Q: What does HISS give for interstitial Ti in monoclinic HfO2 [P21/c] (net spin 0 μB at charge +2 and 1 μB at charge +1) (remark: the spin is unsure; a lower electronic state was found; such barriers missed their lab check, and real ones can be far lower)?
A: The ΔE_b for electron capture, q = +2 (classical, from potential energy curves along the configuration coordinate) is 0.22 eV and the activation barrier for capture of an electron at charge +2, Marcus model is 0.20 eV.

Q: What does r2SCAN+rVV10 give for a free-standing (100) slab of antipolar orthorhombic (Pbca) ZrO2 with 6 cation layers (Miller indices referred to a 10.1 × 5.3 × 5.1 Å cell, under -1.5% biaxial strain, clean surfaces) (remark: not checked against measurements; the k-mesh can miss a band edge)?
A: The IP (average of both sides) is 7.37 eV, the E_ea averaged over the two sides is 3.20 eV and the calculated bandgap energy (counting any surface states) is 4.17 eV.

Task: estimate the PBE0-D3(BJ)//ωB97X-D3(BJ) result for the product complex of the gas-phase reaction Al(CH3CH(CH3)O)(CH3)2 + SiCl(OSiH3)3 → Al(CH3)2Cl + Si(OSiH3)3(OCH(CH3)2) (singlet; second reactant: a molecular model of a chloride; surface modeled: silica) (remark: not checked against measurements).
Answer: relative enthalpy ΔH at 298 K (isolated reactants taken as zero) -147.9 kJ mol⁻¹

Q: What does PBEsol on HSE06 geometries give for V_{Si} in α-quartz O2Si (charge state -3, total spin 1/2, approximate point group C1) (remark: HSE06, which gave the structure, may spread the hole too far)?
A: The total net spin on oxygen atoms is 0.98 electrons and the total net spin on silicon atoms is 0.02 electrons.

Q: What does optB88-vdW on rev-vdW-DF2 geometries give for an ordered monolayer of the thiol C12H26S (R-SH → RS* + H*, R = dodecyl, H* on a surface anion) on pristine (101) face of TiO2 in the anatase structure (Γ = 2.58 molecules nm⁻², 1/cell) (remark: this kind of calculation missed its lab check; such changes were mostly too negative; protons moved, so the layer isn't quite the equation's product)?
A: The ΔWF upon coating (vacuum-level offset, band bending not included) is -1.25 eV.

Task: estimate the r2SCAN+rVV10 result for (Ge, Ti) co-doped monoclinic ZrO2 (P21/c) with 3.12% Ge and 3.12% Ti on the cation sites (cell and ions relaxed to zero stress, single Zr30GeTiO64 SQS cell) (remark: not checked against measurements).
Answer: bulk modulus K (VRH) 176 GPa and isotropic aggregate shear modulus, (G_V + G_R)/2 84 GPa

Task: estimate the DD-RSH-CAM result for Y_{In} in GaInO4Zn [R3m, No. 160].
Answer: lower limit of the stable charge states 0.00 e

Q: What does r2SCAN-D4//ωB97X-D3(BJ) give for the gas-phase dissociation HfCp(OMe)2 → Hf(OMe)2 + Cp (remark: not checked against measurements)?
A: The BDE(0 K) is 4.51 eV.

Task: estimate the rev-vdW-DF2//r2SCAN+rVV10 result for Si2H6 adsorbed on silicon (100) surface, 2×1 dimer reconstruction, with one hydrogen atom on each dimer atom (slab cell with a surface area of 1.18 nm²) (remark: not checked against measurements).
Answer: adsorption energy of the intact molecule, negative when bound -0.36 eV

Task: estimate the r2SCAN result for an O atom (bonded to 2 In and 1 Ga; 3.08 Å from the defect) at interstitial H (charge -1; as H on metal; nearest metals Ga at 1.6 Å, Ga at 2.4 Å, Ga at 2.7 Å, Ga at 2.8 Å and Zn at 3.4 Å) in a-InGaZnO (In:Ga:Zn = 1:2:1) (remark: not checked against measurements; a learned potential made the glass; usually not the lowest form at this charge; without the cell's charged background, about 0.2 eV higher per unit of positive charge; with the core hole its sign may differ).
Answer: O 1s binding energy shift without final-state effects, relative to the O average in the defect-free film -0.48 eV and initial-state ΔBE(O 1s) vs. the same atom without the defect -0.23 eV

Task: estimate the r2SCAN+rVV10 result for initially bare Mo(110), after adsorbing 28.6 F per nm² (0.84 nm² cell) (remark: a rebuilt layer, which a real surface needn't reach).
Answer: q_F from Bader charge analysis, averaged over added F with 2 Mo in the first coordination shell -0.68 e and mean F-Mo bond length for added fluorine bonded to 2 Mo 2.053 Å

Task: estimate the scalar-relativistic r2SCAN result for the isolated neutral Al–Ir diatomic system (stationary Al atom bombarded by Ir at the stated lab energy, classical treatment, repulsive wall only, lowest state found) (remark: not checked against measurements).
Answer: cross-section for nuclear stopping at an energy of 812 eV 671 eV Å², cross-section for nuclear stopping at an energy of 2437 eV 1250 eV Å², cross-section for nuclear stopping at an energy of 8124 eV 2180 eV Å² and cross-section for nuclear stopping at an energy of 24372 eV 3310 eV Å²

Q: What does LAK + Boltzmann transport with a constant mean free path give for B4Rh5 [P6_3/mmc, No. 194] (structure optimized with r2SCAN) (remark: the same calculation in r2SCAN missed its lab check; a component's sign depends on the scattering that is assumed)?
A: The 295 K ordinary Hall coeff. (low field, B along a, − for electrons, + for holes) is 3.97 ×10⁻¹⁰ m³/C, the ordinary part of the weak-field Hall coefficient at 295 K for H//c (R_H < 0 if electron-like) is 0.635 ×10⁻¹⁰ m³/C and the ordinary ⟨R_H⟩ (295 K, B → 0, orientation average) is 2.86 ×10⁻¹⁰ m³/C.

Task: estimate the r2SCAN + spin-orbit coupling + Boltzmann transport with a constant relaxation time result for GaLi2Rh [F-43m, No. 216] (structure optimized with r2SCAN) (remark: the same calculation in r2SCAN missed its lab check on Hall coefficients for a constant mean free path; the mean Hall coefficient's sign depends on the scattering that is assumed).
Answer: ordinary Hall coefficient R_0 in the weak-field limit at 295 K (negative for electron-like carriers) 0.189 ×10⁻¹⁰ m³/C

Q: What does LDA on PBEsol geometries give for randomly placed Nb vacancies in Al3Nb [I4/mmm, No. 139] (D0₂₂ structure, 3.1 defects per 100 lattice sites, i.e. 12% of the Nb sublattice)?
A: The density of states at the Fermi level is 0.19 states/(eV atom).

Q: What does PBEsol ΔSCF on r2SCAN geometries give for an added O atom (bonded to 2 Ti at 1.87 to 1.90 Å and 1 Hf at 2.09 Å; 1.5 Å into the amorphous HfO2 from the electrode's outer plane) at interstitial O (1.5 Å into the amorphous HfO2 from the electrode's outer plane) in a stack of amorphous HfO2 layer between (001)-oriented TiN electrodes with an additional 5.2 oxygen atoms per square nanometre (remark: atoms' shifts narrowly missed their lab check; one small model of the interface; the stack has a lower, rebuilt form; includes a wider rearrangement of the stack; atoms move off their sites; the oxide's binding energies are probably too high)?
A: The O 1s CEBE (zero at E_F, scale calibrated to one measured line) is 529.86 eV.

Q: What does CCSD(T)//ωB97X-D3(BJ) give for gaseous InH2(OiPr) (name: dihydrido(isopropoxo)indium) (remark: not checked against measurements)?
A: The ionization energy without geometry relaxation is 9.47 eV, the adiabatic IE is 8.74 eV, the vertical electron affinity (VEA) is 0.15 eV, the adiabatic electron affinity (AEA) is 0.72 eV and the first VDE of the corresponding monoanion is 1.54 eV.

Q: What does r2SCAN give for the N_{O}–N_{O} center in monoclinic Ga2O3 (lowest-energy configuration for each charge state) (remark: its two charges lie on unlike sites or axes; not checked against measurements)?
A: The trap level E_t − E_v (+2/0) is 0.99 eV, the rate of change with pressure of E_T − E_V for the (+2/0) level is -8 meV/GPa and the pressure coefficient of the depth of the (+2/0) charge transition level below the conduction band edge is 54 meV/GPa.

Q: What does HSE06 on r2SCAN+rVV10 geometries give for antipolar orthorhombic (Pbca) HfO2 co-doped with 3.12 cat.% La and 3.12 cat.% Ta (cell and ions relaxed to zero stress, single Hf30LaTaO64 SQS cell) (remark: not checked against measurements)?
A: The energy of the highest filled state with respect to the polar Pca2_1 phase's, with the anions as the alignment reference is -0.04 eV and the ΔE_CBM vs polar Pca21 phase (anion alignment) is -0.03 eV.

Q: What does RPBE//rev-vdW-DF2 give for the reaction Ru(chd)(CO)3* → Ru(CO)3* + chd* on Ru(0001) precovered with 7.5 NH per nm² (1.59 nm² cell, chd: 1,3-cyclohexadiene) (remark: only an estimate, as no saddle converged)?
A: The E_TS − E(gas-phase reactant) is 1.12 eV.

Task: estimate the r2SCAN+rVV10 result for fluorinated α-Al2O3 (0001) slab, 15.3 bridging F per nm², 4.4 O per nm² replaced by 2 F each (A = 1.37 nm² per surface cell) (remark: a rebuilt layer, which a real surface needn't reach).
Answer: q_F from Bader charge analysis, averaged over added F with 2 Al in the first coordination shell -0.89 e and mean F-Al bond length for added fluorine bonded to 2 Al 1.814 Å

Q: What does r2SCAN+rVV10//rev-vdW-DF2 give for H2* + Cl* → HCl* + H* on an Ni/Si-terminated NiSi(111) slab (remark: the same calculation in rev-vdW-DF2 missed its lab check)?
A: The activation energy relative to the separately adsorbed reactants is 1.20 eV.

Task: estimate the r2SCAN+rVV10 result for an unsupported (011) nanosheet comprising 8 cationic layers of orthorhombic Pca21-Hf0.5Zr0.5O2 (spontaneous polarization along c, Hf/Zr/Hf/Zr plane sequence, top and bottom surfaces each with 1 HF added per 37 Å²) (remark: not checked against measurements; includes the effect of the field from its faces' net charge; it may have no barrier to the lower form; only metastable).
Answer: surface excess energy per unit area relative to the parent crystal and gaseous HF at 0 K, averaged over both sides 0.907 J/m², energy with respect to the bulk monoclinic (P21/c) phase and isolated HF at 0 K 303.8 meV per cation and relative energy (vs. this slab's lowest-energy structure found) 31 meV per cation

Task: estimate the r2SCAN + Landauer transport result for Cu substituting for Al at the asymmetric 31° grain boundary (-5 -3 4)/(-3 2 1) in θ-CuAl2 (lowest arrangement found, 7.25 antisite atoms per nm²) (remark: this method missed its lab check on pure metals' clean boundaries; includes any change in the boundary's own structure; may depend on the cell's size).
Answer: additional specific resistance due to the solute 0.337 fΩ m²